Simulation summary

Calculations on monoclinic Ho6 O12 Re1 (P2$_1$/c, no. 14) with r²SCAN yield a ρ$_{calc}$ of 8.96 g cm⁻³ and an energy relative to the most stable decomposition products of 32 meV per atom. With r²SCAN, we obtain for triclinic As6 Si12 W1 (P$\bar{1}$, no. 2) a maximum magnetic moment on an individual atom of 1.64 μB, a J$_s$ of 0.00 T, an absolute value of the spin polarization at E$_F$ of 0.00 % and an energy change from FM to the most stable non-FM ordering of -5 meV per magnetic atom. Calculations on cubic Ba1 La2 Te4 (Fd$\bar{3}$m, no. 227) with HSE06 yield a cell volume per atom of 46.4 Å³/atom. With r²SCAN, we obtain for tetragonal lithium cyanamide (I4/mmm, no. 139) a magnetic moment per atom of 0.00 μ_B/atom. Calculations on the (110) surface of MgHg2 (I4/mmm) with PBEsol yield a γ$_{surf}$ of 0.40 J m-2. Calculations on tetragonal Cl4 Cu1 Ga1 (P$\bar{4}$2c, no. 112) (temperature: 300, bands: hse06, carriers: electrons, doping: 19) with strained cells' levels (r2SCAN, without spin-orbit coupling) yield a deformation potential constant E$_1$ for electrons of 1.4 eV. Calculations on tetragonal Cu4 Mg1 Nb2 Te8 (I$\bar{4}$m2, no. 119) (temperature: 600, bands: hse06, carriers: holes, doping: 19) with AMSET without the carriers' screening of phonons (r2SCAN's bands fitted to HSE06's, with spin-orbit coupling) yield a S (AMSET, p = 10¹⁹ cm⁻³, T = 600 K) of 460 μV K⁻¹, a (S²σ)_max for hole doping (AMSET, T = 600 K) of 21.5 μW/(cm K²), a doping-optimised p-type AMSET power factor along the most favourable axis at 600 K of 28.9 μW/(cm K²), an AMSET p-type PF_best/PF_worst at 600 K and the optimal doping for the best axis of 4.0 and a figure of merit zT at 600 K and optimal hole doping, using an assumed value of κ$_l$ of 0.85. With r2SCAN+rVV10, we obtain for trigonal Cl6 Mg1 Ti1 (P$\bar{3}$1m, no. 162) a cell volume per atom of 24.8 Å³/atom.